Computed values

Task: estimate the ωB97M-V//PBE0-D3(BJ) result for the gas-phase reaction Mn(MeCp)(CO)3 + H2O → Mn(OH)(CO)3 + MeCpH (remark: not checked against measurements).
Answer: reaction enthalpy at 298 K 202.6 kJ/mol, Gibbs energy of reaction at 298 K and 1 bar 184 kJ/mol, Gibbs energy of reaction at 500 K and 1 bar 172 kJ/mol and Gibbs energy of reaction at 700 K and 1 bar 161 kJ/mol

Task: estimate the PBE0-D3(BJ) result for the gas-phase reaction Al(N(CH3)2)2I → Al(N(CH3)2)(CH3N)I + CH3 (remark: not checked against measurements).
Answer: reaction enthalpy at 298 K 352.9 kJ/mol and reaction entropy at 298 K and 1 bar 192 J/(mol K)

Q: What does CCSD(T)//ωB97X-D3(BJ) give for the protolytic elimination of H2 from IrH(CO)4 + N2H4 to form Ir(NH2NH)(CO)4 in the gas phase (remark: the same calculation in ωB97M-V missed its lab check on transition metals' reaction enthalpies; a species has a lower, rearranged form)?
A: The reaction enthalpy at 298 K is 96.3 kJ/mol.

Q: What does PBE0-D3(BJ)//ωB97X-D3(BJ) give for the insertion SiH2I2(g) + SiCl2(g) → SiH2ISiCl2I(g)?
A: The reaction enthalpy at 298 K is -160.9 kJ/mol.

Q: What does r²SCAN-D4//PBE0-D3(BJ) give for the gas-phase reaction Cd(OiPr)2 → CdH(OiPr) + Me2CO (remark: not checked against measurements)?
A: The reaction enthalpy at 298 K is 43.9 kJ/mol.

Q: What does r²SCAN-D4//ωB97X-D3(BJ) give for the gas-phase ligand exchange MoCl5 + AlI3 → MoCl4I + AlClI2 (remark: not checked against measurements)?
A: The reaction enthalpy at 298 K is -20.7 kJ/mol.

Q: What does PBE0-D3(BJ)//ωB97X-D3(BJ) give for the gas-phase addition Mo((CH3)3CN)2(N(CH3)2)2 + H2 → MoH((CH3)3CNH)((CH3)3CN)(N(CH3)2)2 (remark: not checked against measurements)?
A: The reaction enthalpy at 298 K is 25.8 kJ/mol.

Task: estimate the CCSD(T)//ωB97X-D3(BJ) result for the gas-phase ligand exchange RhCl(PF3)2 + Al(CH3)3 → Rh(CH3)(PF3)2 + Al(CH3)2Cl (remark: not checked against measurements).
Answer: reaction enthalpy at 298 K -40.6 kJ/mol

Task: estimate the r²SCAN-D4//PBE0-D3(BJ) result for the gas-phase reaction Te(nPr)2 → TeH(nPr) + propene (remark: not checked against measurements).
Answer: reaction enthalpy at 298 K 88.7 kJ/mol

Task: estimate the PBE0-D3(BJ) result for the gas-phase reaction Cu(Me-amd) → Cu + Me-amd (Me-amd: N,N'-dimethylacetamidinate) (remark: not checked against measurements).
Answer: reaction enthalpy at 298 K 236.8 kJ/mol and reaction entropy at 298 K and 1 bar 125 J/(mol K)

Q: What does PBE0-D3(BJ) give for the gas-phase reaction Zr(nPr)Cl3 → ZrHCl3 + propene (remark: not checked against measurements)?
A: The reaction enthalpy at 298 K is 143.8 kJ/mol and the reaction entropy at 298 K and 1 bar is 160 J/(mol K).

Task: estimate the RPBE//PBE0-D3(BJ) result for the gas-phase reaction AlH(CH3)Cl → Al(CH3) + HCl (remark: the same calculation in ωB97M-V missed its lab check).
Answer: reaction enthalpy at 298 K 248.6 kJ/mol

Q: What does PW6B95-D3(BJ)//ωB97X-D3(BJ) give for the gas-phase oxidative addition Ir(acac) + H2O → IrH(acac)(OH) (acac: acetylacetonate) (remark: the same calculation in ωB97M-V missed its lab check on transition metals' reaction enthalpies)?
A: The reaction enthalpy at 298 K is -169.4 kJ/mol.

Task: estimate the ωB97M(2)//PBE0-D3(BJ) result for the gas-phase reaction Ru(PhEt)(chd) → Ru(PhEt) + chd (PhEt: ethylbenzene, chd: 1,3-cyclohexadiene) (remark: not checked against measurements; far from the other functionals).
Answer: reaction enthalpy at 298 K 402.4 kJ/mol

Q: What does r²SCAN-D4//ωB97X-D3(BJ) give for the gas-phase abstraction Ru(C2H5)Cp(CO)2 + NH2 → Ru(C2H4)Cp(CO)2 + NH3 (remark: the same calculation in ωB97M-V missed its lab check on transition metals' reaction enthalpies)?
A: The reaction enthalpy at 298 K is -70.7 kJ/mol.

Q: What does PBE0-D3(BJ)//ωB97X-D3(BJ) give for the gas-phase silylation TiBr4 + SiH4 → Ti(SiH3)Br3 + HBr (remark: not checked against measurements)?
A: The reaction enthalpy at 298 K is 153.5 kJ/mol.

Task: estimate the PBE0-D3(BJ) result for the gas-phase reaction Al(CH3CH(CH2)CH3)2(MeCp) → Al(CH3CH(CH2)CH3)(MeCp) + CH3CH(CH2)CH3 (remark: not checked against measurements).
Answer: reaction enthalpy at 298 K 293.4 kJ/mol and reaction entropy at 298 K and 1 bar 206 J/(mol K)

Q: What does ωB97M-V//PBE0-D3(BJ) give for the gas-phase reaction Ge(OiPr)4 + HF → GeF(OiPr)3 + iPrOH (remark: not checked against measurements)?
A: The reaction enthalpy at 298 K is -18.2 kJ/mol, the Gibbs energy of reaction at 298 K and 1 bar is -36 kJ/mol, the Gibbs energy of reaction at 500 K and 1 bar is -50 kJ/mol and the Gibbs energy of reaction at 700 K and 1 bar is -63 kJ/mol.

Task: estimate the CCSD(T)//PBE0-D3(BJ) result for the gas-phase reaction GaMe2Et → GaHMe2 + C2H4 (remark: not checked against measurements).
Answer: reaction enthalpy at 298 K 109.9 kJ/mol

Q: What does r²SCAN-D4//ωB97X-D3(BJ) give for the gas-phase abstraction TaF5 + SiCl3 → TaF4 + SiCl3F (remark: the same calculation in ωB97M-V missed its lab check on transition metals' reaction enthalpies; strong spin-orbit coupling is left out)?
A: The reaction enthalpy at 298 K is -43.2 kJ/mol.

Q: What does r²SCAN-D4//PBE0-D3(BJ) give for the gas-phase reaction Ti(NMe2)3(StBu) → Ti(NMe2)3(SH) + Me2C=CH2 (remark: not checked against measurements)?
A: The reaction enthalpy at 298 K is 62.9 kJ/mol.

Q: What does PBE0-D3(BJ)//ωB97X-D3(BJ) give for the gas-phase ligand exchange SiCl(CH3)3 + Al(CH3)3 → Si(CH3)4 + Al(CH3)2Cl (remark: not checked against measurements)?
A: The reaction enthalpy at 298 K is -59.9 kJ/mol.

Task: estimate the optB88-vdW//PBE0-D3(BJ) result for the gas-phase reaction BF3 → BF2 + F (remark: not checked against measurements).
Answer: reaction enthalpy at 298 K 703.9 kJ/mol

Q: What does ωB97M-V//ωB97X-D3(BJ) give for the gas-phase addition MoO2I2 + H2 → Mo(OH)2I2 (remark: not checked against measurements)?
A: The reaction enthalpy at 298 K is -23.0 kJ/mol, the Gibbs energy of reaction at 100 °C and 1 bar is 10.8 kJ/mol, the Gibbs energy of reaction at 200 °C and 1 bar is 20.3 kJ/mol, the Gibbs energy of reaction at 300 °C and 1 bar is 29.8 kJ/mol and the Gibbs energy of reaction at 400 °C and 1 bar is 39.3 kJ/mol.